{"compound": "C-for-Si substitution at the (011) twin interface in TiSi2 with the C54 structure", "system": "substituting for Si 1.5 Å from the boundary plane, one solute atom per 1.13 nm², with a the shortest axis and c the longest", "method": "r2SCAN", "remark": "not checked against measurements", "E_seg vs. substitutional solute in bulk TiSi2 (E_seg < 0: segregation favored) [eV]": -0.14}